TiSi, (100) film, about 7 Å thick, with V for the outermost Ti by PBEsol -> ⟨d<sub>NN</sub>⟩ 2.533 angstrom, thickness d from the bottommost to the topmost atom 5.329 angstrom, shortest interatomic distance between a substituted site and the remainder of the film 2.454 angstrom
orthorhombic Ga<sub>2</sub>InN<sub>3</sub> (010) [#44], slab thickness = 20.0 Å by PBE -> ⟨d<sub>NN</sub>⟩ 1.982 angstrom, film thickness measured between the outermost atomic centers 18.62 angstrom, shortest interatomic distance d<sub>min</sub> 1.884 angstrom
orthorhombic NiFeSi<sub>2</sub> (010) [#31], slab thickness = 10.6 Å by PBEsol (remark: doubtful) -> ⟨d<sub>NN</sub>⟩ 2.275 angstrom, film thickness measured between the outermost atomic centers 9.824 angstrom, shortest interatomic distance d<sub>min</sub> 2.258 angstrom
L1₁-ordered CuPt (11-20), slab thickness = 8.2 Å by PBE -> ⟨d<sub>NN</sub>⟩ 2.613 angstrom, film thickness measured between the outermost atomic centers 6.697 angstrom, shortest interatomic distance d<sub>min</sub> 2.588 angstrom
MnP-type NiSi [Pnma], (100) surface, 10.2 Å film by PBEsol -> ⟨d<sub>NN</sub>⟩ 2.264 angstrom, film thickness measured between the outermost atomic centers 9.200 angstrom, shortest interatomic distance d<sub>min</sub> 2.227 angstrom
NaMo3S3 [P63/m], (0001) surface, 11.1 Å film by PBE -> ⟨d<sub>NN</sub>⟩ 2.545 angstrom, film thickness measured between the outermost atomic centers 8.889 angstrom, shortest interatomic distance d<sub>min</sub> 2.458 angstrom
Mg3NP [Pnma], (100) surface, 8.9 Å film by PBE -> ⟨d<sub>NN</sub>⟩ 2.169 angstrom, film thickness measured between the outermost atomic centers 7.742 angstrom, shortest interatomic distance d<sub>min</sub> 2.013 angstrom
3R-zirconium dichloride [#160], 2D sheet, 2 ML by PBE+D3(BJ) -> ⟨d<sub>NN</sub>⟩ 2.591 angstrom, thickness d from the bottommost to the topmost atom 9.882 angstrom, average interlayer spacing 6.452 angstrom
2H-WSSe, 2D sheet, 2 ML by PBE+D3(BJ) -> ⟨d<sub>NN</sub>⟩ 2.454 angstrom, thickness d from the bottommost to the topmost atom 9.511 angstrom, average interlayer spacing 6.247 angstrom
Sn<sub>3</sub>H, 2D sheet, Br-terminated in place of the outermost H by PBE -> ⟨d<sub>NN</sub>⟩ 2.690 angstrom, thickness d from the bottommost to the topmost atom 13.59 angstrom, shortest interatomic distance between a substituted site and the remainder of the film 2.514 angstrom
cubic ZnMn (110) [#221], slab thickness = 12.7 Å by PBE (remark: not the ground state) -> ⟨d<sub>NN</sub>⟩ 2.588 angstrom, film thickness measured between the outermost atomic centers 10.93 angstrom, shortest interatomic distance d<sub>min</sub> 2.579 angstrom
orthorhombic ZrHfC (100) [#31], slab thickness = 5.0 Å by LDA -> ⟨d<sub>NN</sub>⟩ 2.156 angstrom, film thickness measured between the outermost atomic centers 3.130 angstrom, shortest interatomic distance d<sub>min</sub> 2.126 angstrom
PtAl, (110) film, about 13 Å thick, with Ga for the outermost Al by PBEsol -> ⟨d<sub>NN</sub>⟩ 2.593 angstrom, thickness d from the bottommost to the topmost atom 11.16 angstrom, shortest interatomic distance between a substituted site and the remainder of the film 2.661 angstrom
orthorhombic MoTaZr (010) [#65], slab thickness = 20.8 Å by PBE -> ⟨d<sub>NN</sub>⟩ 2.705 angstrom, film thickness measured between the outermost atomic centers 18.38 angstrom, shortest interatomic distance d<sub>min</sub> 2.588 angstrom
tetragonal ditantalum silicide (100) [#140], slab thickness = 9.2 Å by PBEsol -> ⟨d<sub>NN</sub>⟩ 2.582 angstrom, film thickness measured between the outermost atomic centers 7.497 angstrom, shortest interatomic distance d<sub>min</sub> 2.518 angstrom
rutile MgF2 [P42/mnm], (100) surface, 11.6 Å film by PBEsol -> ⟨d<sub>NN</sub>⟩ 1.957 angstrom, film thickness measured between the outermost atomic centers 11.25 angstrom, shortest interatomic distance d<sub>min</sub> 1.904 angstrom